Calculated properties

compound  symmetry  functional  remark  result
MgCdO2  R-3m, no. 166  r²SCAN  -  largest principal effective mass of holes 2.10 m₀; vertical energy spacing from the valence band edge to the next band below 1.23 eV; smallest energy separation to the next band among states near the valence band maximum 0.00 eV; energy separation between the VBM and the opposite-spin valence band edge 0.00 eV
Cd4ZnS5  R3m, no. 160  r²SCAN+rVV10  -  largest principal effective mass of holes 3.66 m₀; vertical energy spacing from the valence band edge to the next band below 0.00 eV; smallest energy separation to the next band among states near the valence band maximum 0.00 eV; energy separation between the VBM and the opposite-spin valence band edge 0.00 eV
BaSrNBr  R3m, no. 160  a calculation of effective masses (r²SCAN on HSE06's structure, without spin-orbit coupling)  or more  largest principal effective mass of holes 50 m₀
monocalcium silicate-walstromite  -  r²SCAN  or more  largest principal effective mass of holes 50 m₀